At the optB88-vdW//r2SCAN+rVV10 level, the reaction AsH3 → AsH2* + H* on non-crystalline HfO2 with 6.7 surface OH groups per square nanometer (1.19 nm² cell) (remark: not checked against measurements; one patch of a glass that a learned potential made) shows a reaction energy (from the separated reactants to the adsorbed products) of 1.32 eV.
According to optB88-vdW//rev-vdW-DF2, the reaction CCCHO* + O* → CCCO* + OH* on Cu(111) (remark: not checked against measurements) has a reaction energy (each species adsorbed separately) of -0.29 eV.
At the r2SCAN+rVV10//rev-vdW-DF2 level, the reaction Si2* → 2 Si* on Si-terminated IrSi(011) (axes b < a < c) (remark: not checked against measurements) shows a reaction energy (each species adsorbed separately) of -0.23 eV.
According to ωB97M-V//PBE0-D3(BJ), the gas-phase reaction [InMe2(OH)]2 → 2 InMe2(OH) (remark: not checked against measurements) has a dissociation enthalpy at 298 K of 201.6 kJ/mol, a Gibbs energy of reaction at 298 K and 1 bar of 142 kJ/mol, a Gibbs energy of reaction at 500 K and 1 bar of 99 kJ/mol and a Gibbs energy of reaction at 700 K and 1 bar of 57 kJ/mol.
At the PBEsol level, rutile TiO2 with 2 Al for Ti and 1 O vacancy in 16 formula units (lowest arrangement found, (110) film strained 50% of the way to the lattice of MoO2, space group Cm) (remark: not checked against measurements; the rutile cell can't hold a distortion that may lower it; for one orientation of the dopants) shows a lowest zone-center optical phonon (47-atom cell, no LO-TO splitting) of 59 cm-1 and a highest zone-center optical phonon (47-atom cell, no LO-TO splitting) of 885 cm-1.
According to HSE06 on r2SCAN geometries, a Ga atom (neighbours O at 1.84, 1.88, 1.99 and 2.22 Å; nearest metal Ga at 2.82 Å; 1.76 Å from the defect) at an O vacancy (charge +1; the missing O was bonded to 3 Ga; nearest metals Ga at 1.6 Å, Ga at 1.8 Å, Ga at 2.4 Å, Ga at 3.6 Å and Ga at 3.7 Å) in amorphous 1:4:1 indium-gallium-zinc oxide (remark: a learned potential made the glass; this form is never the stable one in HSE06) has a net s spin on the atom (in its PAW sphere) of 0.043 electrons, a net p spin on the atom (in its PAW sphere) of 0.068 electrons and a net d spin on the atom (in its PAW sphere) of 0.018 electrons.
At the ωB97M-V//ωB97X-D3(BJ) level, gaseous RuO2Cl2 (name: dichlorodioxoruthenium) shows an electronic energy of the triplet relative to the singlet of 0.41 eV.
At the ωB97M-V/SMD//B3LYP-D4 level, the aqueous cleavage of the Si-B bond of Si(OH)3-BH3⁻ (a cluster model of boron-doped silicon) by HF (3 further explicit waters, etchant at 1 mol/L, direct path with no adduct) (remark: this method missed its lab check; the change with temperature is unreliable) shows a Gibbs energy barrier at 80 °C (largest rise from the reactants or any minimum reached first) of 88.2 kJ/mol and a log10 of the Eyring rate per bond in s⁻¹ (80 °C, 1 mol/L of etchant) of -0.2.
At the ωB97M(2)//PBE0-D3(BJ) level, the gas-phase reaction TiCpCl3 → TiCpCl2 + Cl shows a bond dissociation enthalpy at 298 K of 359.7 kJ/mol.
At the r2SCAN+rVV10 level, the reaction O-MoCl4* + GeH4 → O-MoHCl3* + GeH3Cl (ligand swap with a co-reactant; following O-H* + MoCl5 → O-MoCl4* + HCl; the grafted Mo is bonded to one O of the surface) on silanol-terminated SiO2(101) in the α-cristobalite structure, α_OH = 4.9 OH/nm² (single silanols only) (1.63 nm² cell) (remark: not checked against measurements) shows an adsorption energy before reaction (negative if bound) of -0.17 eV, a reaction energy (from the separated reactants to the separated products) of 0.39 eV, a reaction energy (from the separated reactants to the adsorbed products, before desorption) of -0.22 eV and a desorption energy of the gaseous product of 0.61 eV.
At the HSE06 level, a vacant O site near the interface of SiO2 on both polar faces of GaN (4.4 Å into the amorphous SiO2 from interface 1, the Ga face, (0001), of GaN against SiO2, at a site bonded to 2 Si) (remark: one site in one model; shallow levels aren't counted; the defect moves or rebonds away from this site) shows a stable charge across the gap of GaN of 2 e.
At the RPBE ΔSCF on r2SCAN+rVV10 geometries level, a Mo atom (bonded to 2 O and 2 Cl, and to 2 Ru and Al of the surface) of intact adsorbed MoO2Cl2 on bare RuAl(110) (coverage 1.00 per nm²) (remark: not checked against measurements; partly dissociated, with a bond stretched by over 18%; at best metastable, as a reacted form is lower; less sure for a transition metal in a compound) shows a core-level Mo 3d5/2 binding-energy shift (relative to Mo bonded to 2 O and 2 Cl in gaseous MoO2Cl2, after adding the adsorbate-free surface's work function) of -5.26 eV.
At the scalar-relativistic ωB97M-V level, the Na + Cl system (two neutral atoms in free space) (lowest electronic state found, relative to the separate atoms) (remark: not checked against measurements) shows an interaction energy (0.9 Å apart) of 68.19 eV, an interaction energy (1 Å apart) of 46.16 eV, an interaction energy (1.1 Å apart) of 32.22 eV, an interaction energy (1.2 Å apart) of 22.58 eV, an interaction energy (1.3 Å apart) of 15.29 eV and an interaction energy (1.4 Å apart) of 9.581 eV.
According to RPBE + defect scattering theory, a Sn atom occupying a Si lattice site (SnSi) in cobalt disilicide (Fm-3m) (remark: not checked against measurements) has a residual resistivity in the dilute limit of 1.28 μΩ cm per at.%.
At the r2SCAN+rVV10 level, the reaction C3H9OSi* + H* → C3H10OSi at a full inhibitor layer of (dimethylamino)trimethylsilane (bound by SiMe3(NMe2) + H* → SiC3H9* + C2H7N; 2.0 per nm²) on OH- and NH-terminated β-Si3N4(0001) (6.0 OH/nm², 6.0 NH/nm²) (1.50 nm² cell) (remark: this method missed its lab check on layers' densities and losses; the product isn't quite the equation's; the slab has a lower form) shows a reaction energy (to the separated products) of 4.35 eV.
According to one-shot HSE06 on r2SCAN+rVV10 orbitals and geometries, a free-standing (100) film of 8 cation layers cut from tetragonal (P42/nmc) ZrO2 (indexed on a 3.6 × 3.6 × 5.2 Å cell, with 1 × (O added as a peroxide) on each face per 37 Å² cell) (remark: not checked against measurements; it may have no barrier to the lower form; only metastable; the k-mesh can miss a band edge) has an electron affinity (from the bulk band edge, mean of both faces) of 1.88 eV.